{"compound": "gaseous TaF4(OtBu)", "system": "name: (tert-butoxo)tetrafluorotantalum", "method": "binary-encounter-Bethe (BEB) theory on G0W0 levels//ωB97X-D3(BJ)", "remark": "not checked against measurements", "total electron-impact ionization cross section at 200 eV [Å²]": 17.6, "total electron-impact ionization cross section at 500 eV [Å²]": 11.1, "total electron-impact ionization cross section at 1000 eV [Å²]": 6.89}
{"compound": "a-SiO2 (1 OH per 6 Si, Si36O75H6 supercell)", "system": "one NO molecule, at one cell's bottleneck, in a ring of 10 Si and 10 O atoms, centred 2.34 Å from the nearest atom of the undisturbed glass, closest contact N to O 2.51 Å", "method": "r²SCAN on r²SCAN+rVV10 geometries", "remark": "not checked against measurements; the glass is a bond-switching model; the search can miss sites where the gas takes an electron or reacts", "overall permeation barrier along the optimal minimum-energy path (MEP) through the glass, referenced to the isolated gas species [eV]": 0.42, "diffusion barrier (highest point on the lowest-barrier path through the glass, relative to the lowest-energy site) [eV]": 0.57}
{"compound": "(100) facet of LiF", "system": "reaction Li* + F* + 2 N2H4(g) → Li vacancy + LiF(N2H4)2(g) at a top Li atom (originally bonded to 5 F), 1.18 nm² slab cell", "method": "HSE06-D3(BJ)//r²SCAN+rVV10", "remark": "not checked against measurements", "ΔE_rxn per atom removed (overall reaction) [eV]": 2.29}
{"compound": "non-crystalline In-Zn oxide of metal composition In:Zn = 2:1", "system": "In atom (bonded to 5 O; 3.85 Å from the defect) at an O vacancy with one H 3.3 Å away (charge -1; as H on metal; the missing O was bonded to 3 In and 1 Zn; the metals nearest to the vacant site are In at 1.8 Å, In at 1.9 Å, In at 2.0 Å, In at 3.4 Å and In at 3.5 Å)", "method": "LAK on r²SCAN geometries", "remark": "such values missed their lab check, which had only other elements; a learned potential made the glass; metals trap two of the electrons, and in HSE06 such forms are almost never as stable as charge +1", "¹¹⁵In quadrupole coupling C_Q (eQV_zz/h) [MHz]": 179}
{"compound": "amorphous multicomponent oxide with In, Ga and Zn cations in a mole ratio of 4:1:1", "system": "In atom (bonded to 6 O at 2.12 to 2.28 Å) (the lower in coupling of 2 such), pristine, quenched model 6", "method": "r²SCAN", "remark": "such values missed their lab check, which had only other elements; a learned potential made the glass", "¹¹⁵In quadrupole coupling C_Q (eQV_zz/h) [MHz]": 145, "EFG tensor asymmetry": 0.44}
{"compound": "HBr adsorbed on bare Cu(110)", "system": "coverage 0.93 per nm², reacted: split into Br (on Cu) and H (on Cu), 1 Br-H bond opened", "method": "RPBE", "shortest Br(adsorbate)-Cu(surface) bond length [Å]": 2.43}
{"compound": "hydroxylated (001) face of anatase-phase TiO2 bearing 4.7 terminal OH groups per square nanometer", "system": "surface Ti atom (bonded to 4 O, and to S of the adsorbate; 1.5 Å below the adsorbate-free surface's top heavy atom) beside the adsorbed product of the step OH* + H2S → SH* + H2O, adsorption density 0.78 nm⁻²", "method": "r²SCAN ΔSCF on r²SCAN+rVV10 geometries", "remark": "its lab check passed, but had no case like this; the real surface's full reconstruction is left out; the product may have lower forms; less sure for a transition metal in a compound", "ΔEB(Ti 2p3/2) relative to the substrate line [eV]": -0.49, "initial-state contribution to the substrate-referenced titanium 2p3/2 binding-energy shift [eV]": -0.56, "Ti 2p3/2 core-level shift from the substrate line (final-state part only) [eV]": 0.07}
{"compound": "NO* on Ir(100)", "method": "r²SCAN+rVV10//rev-vdW-DF2", "remark": "the same calculation in rev-vdW-DF2 missed its lab check on binding energies", "Gibbs free energy change on adsorption (harmonic) at 200 °C and 10 Pa [eV]": -1.42, "Gibbs free energy change on adsorption (harmonic) at 300 °C and 10 Pa [eV]": -1.17, "Gibbs free energy change on adsorption (harmonic) at 400 °C and 10 Pa [eV]": -0.93}
{"compound": "amorphous Ga2O3", "system": "O atom (bonded to 3 Ga; to 4 Ga without the defect; 3.03 Å from the defect) at interstitial H (charge +1; as a hydroxyl; nearest metals Ga at 2.3 Å, Ga at 2.3 Å, Ga at 2.5 Å, Ga at 2.5 Å and Ga at 3.1 Å)", "method": "LAK on r²SCAN geometries", "remark": "such values missed their lab check; a learned potential made the glass", "¹⁷O C_Q [MHz]": -4.10}
{"compound": "hydroxylated monoclinic HfO2(-111) slab carrying 2.3 bridging and 2.3 terminal OH groups per square nanometer", "system": "loss peak (mostly the O-H stretch of hydrogen-bonded OH bonded to two Hf) in the infrared difference spectrum (after less before, reacting groups only, field normal to the surface, 20 cm-1 line width) of the step O-H* + TiCl4 → O-TiCl3* + HCl, 1.3 nm² per periodic cell", "method": "r²SCAN+rVV10", "remark": "such values missed their lab check in r2SCAN+rVV10; the product may have lower forms", "harmonic wavenumber [cm-1]": 3109}
{"compound": "Al8SbAs7", "space_group": "F-43m", "system": "point defect Fe_{i}, ordered compound, μi set to the pure elements", "method": "rev-vdW-DF2 with HSE06 band edges", "remark": "a lower state may be missing; not checked against measurements", "E_form (EF at midgap) [eV]": 2.11, "favoured charge state with the Fermi energy at the middle of the band gap [e]": 1}
{"compound": "hexagonal La2O3", "system": "Va_{La}–F_{O} pair, charge -3, spin 1/2, on the O site with 4 La at a mean 2.39 Å, about Cs symmetry, nucleus: La with 7 O at 2.33 to 2.70 Å, 3.87 Å from the atom with the most spin, mean of 2 alike", "method": "DD-PBE0 on HSE06 geometries", "remark": "hardly checked against measurements for such a metal; the orbital term is left out, and may be large; the isotropic part lacks core polarization", "isotropic part of the ¹³⁹La hyperfine tensor [MHz]": 18.0, "anisotropic ¹³⁹La hyperfine coupling constant b (A∥ = a + 2b) [MHz]": -0.29}
{"compound": "RhSi", "space_group": "Pnma", "system": "Sn diffusing by the vacancy mechanism, substitutional on the Si site, paired with a Si vacancy, b < a < c setting", "method": "r²SCAN", "remark": "not checked against measurements; activation energies built on it missed their lab check", "migration barrier Em (∥ [010]) [eV]": 1.42, "upper bound on the migration barrier for three-dimensional diffusion [eV]": 2.63, "highest saddle-point energy for solute jumps, relative to the most stable solute–vacancy pair [eV]": 1.40}
{"compound": "Ge", "space_group": "Fd-3m", "system": "interstitial Li at the Lomer edge dislocation, Burgers vector 1/2⟨110⟩, line along ⟨110⟩, glide plane (001), core structure: 5/7 ring, one defect per 16.1 Å of line", "method": "dielectric-dependent r²SCAN hybrid on r²SCAN geometries", "remark": "the same calculation in r2SCAN missed its lab check in Si; an electronic state is unsure; the crystal between the cell's cores is strongly sheared", "dislocation binding energy of the defect with charge +1, positive if attractive [eV]": 0.34}
{"compound": "bare monoclinic ZrO2(-111)", "system": "surface O atom (bonded to 2 Zr, and to Si of the adsorbate; 0.1 Å above the adsorbate-free surface's top heavy atom) beside reacted SiBr4 (split into Br3Si (on O and Zr) and Br (on Zr)), coverage 0.75 per nm²", "method": "r²SCAN on r²SCAN+rVV10 geometries", "remark": "other products may be lower", "Bader atomic charge q(O) in the electronic ground state [e]": -1.52, "Bader charge of O with the core hole (hole charge included) [e]": -0.90}
{"compound": "amorphous multicomponent oxide with In, Ga and Zn cations in a mole ratio of 2:1:2", "system": "O atom (bonded to 2 In and 2 Ga; 3.70 Å from the defect) at an O vacancy holding one H (charge +1; as H on metal; the missing O was bonded to 2 In and 1 Ga; nearest metals In at 2.0 Å, Ga at 2.0 Å, In at 2.1 Å, Ga at 3.2 Å and Zn at 3.6 Å)", "method": "LAK on r²SCAN geometries", "remark": "such values missed their lab check; a learned potential made the glass; includes a lasting rearrangement of the glass", "¹⁷O C_Q [MHz]": 3.53}
{"compound": "amorphous multicomponent oxide with In, Ga and Zn cations in a mole ratio of 1:2:1", "system": "O atom (bonded to 2 Ga and 1 Zn; to 2 Ga and 2 Zn without the defect; 2.07 Å from the defect) at an O vacancy (charge +2; the missing O was bonded to 2 Ga and 1 Zn; nearest metals Zn at 2.1 Å, Ga at 2.3 Å, Ga at 2.9 Å, Ga at 3.0 Å and Zn at 3.7 Å)", "method": "r²SCAN", "remark": "not checked against measurements; a learned potential made the glass; without the cell's charged background, about 0.2 eV higher per unit of positive charge; with the core hole its sign may differ", "O 1s binding energy shift in the initial-state approximation, relative to the O mean in the pristine film [eV]": 0.20, "initial-state O 1s core-level shift (CLS) from the same atom's binding energy in the pristine structure [eV]": 0.20}
{"compound": "Ni(CH2CHCH2)2 on Si-terminated NiSi2(111) with a preadsorbed CH2CHCH2 density of 5.2 × 10¹⁴ cm⁻²", "system": "slab cell with a surface area of 1.15 nm²", "method": "optB88-vdW//rev-vdW-DF2", "remark": "the same calculation in rev-vdW-DF2 missed its lab check on clean surfaces; the surface itself rearranges; it may split as it lands; the layer has a lower arrangement that the search missed; the search may have missed a lower arrangement of the layer; it binds differently on the clean surface", "adsorption energy difference from the bare surface (positive if weaker) [eV]": 2.18}
{"compound": "gas-phase dissociation SnCl3(hfac)⁺ → SnCl3⁺ + hfac", "system": "hfac: hexafluoroacetylacetonato", "method": "ωB97M-V//ωB97X-D3(BJ)", "remark": "not checked against measurements", "ΔE of dissociation at 0 K [eV]": 1.80}
{"compound": "GaAs(110) surface carrying 4.4 adsorbed oxygen atoms per nm², with no adsorbates beforehand", "system": "1.35 nm² slab cell", "method": "r²SCAN+rVV10", "remark": "a rebuilt layer, which a real surface needn't reach; this method missed its lab check on level shifts", "vacuum-referenced VBM of the slab's upper half [eV]": -5.27, "E_CBM − E_vac for the slab's top half [eV]": -3.86}
{"compound": "HfS2 (P-3m1) with P on 1.04% of the S sites (3.1×10²⁰ cm⁻³)", "system": "bulk layered crystal, periodic array of neutral dopants, at the undoped r2SCAN+rVV10 lattice, no spin-orbit coupling", "method": "LAK on r²SCAN+rVV10 geometries", "remark": "not checked against measurements", "CBM weight on P [%]": 0.1, "conduction-band-edge spin splitting ΔEc (minority − majority) [eV]": 0.005}
{"compound": "α-Al2O3", "space_group": "R-3c", "system": "Hf on Al's site next to Mg on Al's site, charge +1, spin 1/2, about C1 symmetry", "method": "PBEsol on HSE06 geometries", "combined contribution of all aluminum atoms to the net spin magnetisation [electrons]": -0.01, "combined contribution of all hafnium atoms to the net spin magnetisation [electrons]": 0.00, "combined contribution of all magnesium atoms to the net spin magnetisation [electrons]": 0.01, "combined contribution of all oxygen atoms to the net spin magnetisation [electrons]": 1.00}
{"compound": "BH3(ads) → BH2(ads) + H(ads) on Mo(321) at a B precoverage of 16.2 nm⁻²", "system": "slab cell with a surface area of 1.11 nm²", "method": "r²SCAN+rVV10//rev-vdW-DF2", "remark": "the same calculation in rev-vdW-DF2 missed its lab check on clean surfaces' barriers; the barrier may be too high, as the path starts above the reactants' lowest state; the surface itself rearranges; the layer rearranges into a higher form than its reference, and a lower one may exist; the search may have missed a lower arrangement of the layer", "activation energy from the adsorbed reactant [eV]": 0.67, "reverse activation barrier from the separately adsorbed products [eV]": 0.85, "transition-state energy relative to the gas-phase reactant [eV]": -2.17, "ΔETS relative to the clean surface (gas-phase reference for both) [eV]": 0.91}
{"compound": "the reaction MoH(NH3)Cp2* → Mo(NH3)Cp2* + H* on Mo/N-terminated β-Mo2N(001)", "method": "harmonic transition-state theory on rev-vdW-DF2", "remark": "this method missed its lab check on barriers; an adsorbate's ring lies on the surface, and has nearly left its metal", "log10 of the forward rate constant in s⁻¹ at 200 °C": 11.6, "log10 of the forward rate constant in s⁻¹ at 300 °C": 11.9, "log10 of the forward rate constant in s⁻¹ at 400 °C": 12.1, "log10(k_rev/s⁻¹) at 300 °C, per site at unit coverages": 10.9}
{"compound": "V_O–2H complex near the interface of SiO2 on the polar GaN faces", "system": "1.4 Å inside the a-SiO2 layer, measured from interface 2 with the N-face (000-1) of GaN", "method": "TASK", "remark": "one site in one model; a metastable level in HSE06; the same calculation in HSE06 missed its lab check", "(+1/0) charge transition level above the VBM of GaN [eV]": 1.30}
{"compound": "Si", "space_group": "Fd-3m", "system": "Ga interstitial at the perfect screw dislocation, Burgers vector 1/2⟨110⟩, line along ⟨110⟩, core structure: glide set, reconstructed with a double period, one defect per 15.4 Å of line", "method": "r²SCAN", "remark": "this method missed its lab check", "defect–dislocation binding energy at midgap EF, q = 0 at the core and q = +1 in the bulk, positive for attraction [eV]": 1.48, "dislocation binding energy of the defect with charge +1, positive if attractive [eV]": 1.25}
{"compound": "pristine Rh(111)", "system": "ordered monolayer of the carboxylic acid C3H6O2 (R-COOH → RCOO* + ½ H2, R = ethyl)", "method": "rev-vdW-DF2", "remark": "this kind of calculation missed its lab check", "packing density with the lowest energy per molecule among 4.02, 4.6 and 5.36 [molecules/nm²]": 4.60}
{"compound": "aqueous-phase H2SO5 oxidation of the Si(SiH3)(OH)2-SiH3 cluster model of Si at its Si-Si bond", "system": "3 additional explicit water molecules, 1 M preassociated etchant, single-step oxidation", "method": "PBE0-D3(BJ)/SMD//B3LYP-D4", "remark": "this method missed its lab check; the change with temperature is unreliable", "log10 of the pseudo-first-order Eyring rate constant per bond in s⁻¹ at 80 °C and 1 mol/L preassociated etchant": -1.5, "log10 of the pseudo-first-order Eyring rate constant per bond in s⁻¹ at 130 °C and 1 mol/L preassociated etchant": -0.9}
{"compound": "Co substituting for Al at the Σ5 (210)[001] symmetric tilt grain boundary in RuAl with the CsCl structure", "system": "solute coverage of one atom per 1.19 nm²", "method": "RPBE", "remark": "not checked against measurements", "Rice-Wang change in work of separation per solute atom, solute at its most stable site on either fracture surface (negative if embrittling) [eV]": 0.07}
{"compound": "zinc-blende ZnS", "system": "point defect Au_{Zn}, most stable configuration of each charge state", "method": "r²SCAN", "remark": "not checked against measurements", "triply degenerate eigenvalue of the elastic dipole tensor (q = -1, EF = Ev, > 0 for dilatation of the crystal) [eV]": 2.6}
{"compound": "Si0.5Ge0.5(100)-(2×1):Cl surface with one Cl bonded to each dimer atom", "system": "one impact of a neutral 35 eV Ar atom, θ = 0°, impact point 0.1 Å from the uppermost Si atom, impact parameter 0.64 Å to an Cl at +1.9 Å and 0.10 Å to an Si at 0 Å relative to the top, Ts = 0 K, depth positive below the highest host atom, negative above", "method": "r²SCAN molecular dynamics", "remark": "the slab is thin for this impact; one trajectory, not a mean", "projectile depth position (t = 1 fs) [Å]": -5.56, "projectile depth position (t = 6 fs) [Å]": -4.91, "projectile depth position (t = 11 fs) [Å]": -4.26, "projectile depth position (t = 16.2 fs) [Å]": -3.61, "projectile depth position (t = 22.6 fs) [Å]": -3.00, "projectile depth position (t = 24.4 fs) [Å]": -2.89}
{"compound": "BAs", "space_group": "F-43m", "system": "under a constant hydrostatic pressure of 4 GPa, in shear on (111) along [11-2], other stresses relaxed, stress and strain counted from the hydrostatic state", "method": "GGA-PBEsol", "remark": "not checked against measurements; another distortion may set in much earlier", "theoretical shear strength at the first true-stress peak [GPa]": 18.6, "γ_eng at τ_peak [%]": 45.5}